{"formula": "gas-phase reaction AlH2(NCO) → AlH + HNCO", "xc": "PBE0-D3(BJ)", "remark": "not checked against measurements", "reaction enthalpy at 298 K [kJ/mol]": 259.4, "reaction entropy at 298 K and 1 bar [J/(mol K)]": 133}
{"formula": "gas-phase ligand exchange Ti(N(CH3)2)3Cp + AlH3 → TiH(N(CH3)2)2Cp + AlH2(N(CH3)2)", "xc": "PBE0-D3(BJ)//ωB97X-D3(BJ)", "remark": "not checked against measurements", "reaction enthalpy at 298 K [kJ/mol]": -23.7}
{"formula": "gas-phase reaction CHCCHCCF2 → CHCCCCF2 + H", "xc": "r2SCAN-D4//PBE0-D3(BJ)", "reaction enthalpy at 298 K [kJ/mol]": 304.5}
{"formula": "the gas-phase ligand exchange Rh(CH2CHCH2)3 + SiH3N(CH3)2 → Rh(CH2CHCH2)2(N(CH3)2) + SiH3CH2CHCH2", "xc": "r2SCAN-D4//ωB97X-D3(BJ)", "remark": "not checked against measurements", "reaction enthalpy at 298 K [kJ/mol]": 112.2}